| Formula | Space group | Case | Theory | Remark | Result | measured |
|---|---|---|---|---|---|---|
| VZn3 | Pm-3m | - | LDA | - | DOS within ~0.2 eV of EF 0.472 states/eV per atom; average vF 3.737 10⁵ m/s | - |
| Heusler TiRu₂Al | - | - | LDA | - | DOS within ~0.2 eV of EF 0.859 states/eV per atom; average vF 3.473 10⁵ m/s | - |
| Mg₄TlSb | No. 166 | - | r2SCAN | - | DOS within ~0.2 eV of EF 0.190 states/eV per atom | - |
| SnOHCl | No. 25 | on the lattice of TiOHCl | PBE | - | DOS within ~0.2 eV of EF 0.050 states/eV per atom | - |
| SnGeSi₂P₄ | No. 82 | - | RPBE | - | DOS within ~0.2 eV of EF 0.308 states/eV per atom | - |
| SrAg₄AsSb | No. 160 | -2.4% uniaxial strain along [0001] | PBEsol | - | DOS within ~0.2 eV of EF 0.142 states/eV per atom; strain energy per atom 2.913 meV per atom; longitudinal stress in uniaxial tension (+) or compression (−) -1.814 GPa | - |
| CaCd₂AsBi | No. 156 | on the lattice of CaMg2AsBi | PBEsol | - | DOS within ~0.2 eV of EF 0.048 states/eV per atom | - |
| Ga₃SbN₄ | No. 215 | on the lattice of Ga3AlN4 | PBE | - | DOS within ~0.2 eV of EF 0.340 states/eV per atom | - |
| AgSb₃ | No. 221 | - | PBEsol | - | DOS within ~0.2 eV of EF 0.619 states/eV per atom | - |
| HfTa₂Nb₂N₅ | No. 107 | +1.5% biaxial strain in the (001) plane, other dimensions held | PBE | doubtful | DOS within ~0.2 eV of EF 0.386 states/eV per atom; strain energy per atom 12.25 meV per atom | - |
| Si₅C₃Ge₂ | No. 156 | - | optB88-vdW | - | DOS within ~0.2 eV of EF 0.220 states/eV per atom | - |
| ZrWS₄ | No. 10 | at 0.5 GPa | rev-vdW-DF2 | - | DOS within ~0.2 eV of EF 0.528 states/eV per atom | - |
| HfTiSe4 | Cmmm | +4.5% uniaxial strain along [100] | PBEsol | - | DOS within ~0.2 eV of EF 0.138 states/eV per atom; strain energy per atom 19.38 meV per atom; longitudinal stress in uniaxial tension (+) or compression (−) 5.724 GPa | - |
| InSbPAs | No. 25 | +1.5% biaxial strain in the (010) plane | revTPSS | - | DOS within ~0.2 eV of EF 0.251 states/eV per atom | - |
| VTa₃P₄ | No. 25 | - | PBEsol | - | DOS within ~0.2 eV of EF 0.195 states/eV per atom | - |
| trigonal BaSi2 | P-3m1 | - | PBE+D3(BJ) | - | DOS within ~0.2 eV of EF 0.285 states/eV per atom; average vF 5.878 10⁵ m/s | - |
| MoVC | No. 156 | - | PBE | - | DOS within ~0.2 eV of EF 0.499 states/eV per atom; average vF 4.498 10⁵ m/s; orientationally averaged unscreened plasma frequency 4.968 eV; Drude ħω_p (ab-plane component) 4.716 eV; Drude ħω_p (c-axis component) 5.438 eV; ρ × λ (directional average) 9.808 10⁻¹⁶ Ω m² | - |
| WMoN₃F₃ | No. 8 | - | MS2 | - | DOS within ~0.2 eV of EF 0.378 states/eV per atom | - |
| alpha-Sn | No. 227 | - | PBE | - | DOS within ~0.2 eV of EF 0.084 states/eV per atom; isotropic shear modulus μ (Hill approximation) 20.53 GPa; Hill Young's modulus EH 51.72 GPa; stiffness matrix element C11 55.15 GPa; stiffness matrix element C12 26.19 GPa; stiffness matrix element C44 25.95 GPa | C11 69 GPa (semiconducting form), C12 29.3 GPa (semiconducting form), C44 36.2 GPa (gray tin, 300 K); Sn (β, I41/amd): shear modulus 18.4 GPa (293 K), Young's modulus 50 GPa (298 K) |
| Sr3Zr3In2N2 | P-4m2 | - | PBEsol | - | DOS within ~0.2 eV of EF 0.566 states/eV per atom | - |
| TiMo | No. 221 | - | r2SCAN | - | DOS within ~0.2 eV of EF 1.746 states/eV per atom; average vF 4.196 10⁵ m/s | - |
| B₂NAs | No. 8 | - | GFN1-xTB (tight binding) | - | DOS within ~0.2 eV of EF 0.249 states/eV per atom; average vF 3.333 10⁵ m/s | - |
| SnS | P63mc | - | r2SCAN+rVV10 | doubtful: it relaxed to a cell whose proportions differ from the given one's by over 8% | DOS within ~0.2 eV of EF 0.042 states/eV per atom | - |
| Eu₃GaO | No. 221 | +1.5% uniaxial strain along [111] | PBE | doubtful | DOS within ~0.2 eV of EF 2.000 states/eV per atom; spin polarization near the Fermi level 55.66 % | - |
| Ir₂GeSi₂ | No. 139 | +2.25% biaxial strain in the (001) plane, other dimensions held | PBEsol | - | DOS within ~0.2 eV of EF 0.433 states/eV per atom; strain energy per atom 19.85 meV per atom; mean in-plane stress (negative in compression) 8.623 GPa | - |
| ScSi3 | Pm-3m | - | optB86b-vdW | doubtful | DOS within ~0.2 eV of EF 0.449 states/eV per atom; average vF 6.962 10⁵ m/s | - |
| cubic Laves phase ZrMo₂ | - | - | LDA | - | DOS within ~0.2 eV of EF 0.544 states/eV per atom | - |
| AlZn | P-6m2 | - | r2SCAN | - | DOS within ~0.2 eV of EF 0.336 states/eV per atom; average vF 15.32 10⁵ m/s | - |
| AgZn | No. 123 | - | PBE | - | DOS within ~0.2 eV of EF 0.251 states/eV per atom | - |
| CuZnSe₂ | No. 160 | - | r2SCAN | - | DOS within ~0.2 eV of EF 0.482 states/eV per atom; average vF 4.499 10⁵ m/s | - |
| WTi₂VSi₄ | No. 25 | - | AM05 | - | DOS within ~0.2 eV of EF 0.514 states/eV per atom | - |
| SnPb4Ge5 | Imm2 | - | LDA | - | DOS within ~0.2 eV of EF 0.148 states/eV per atom | - |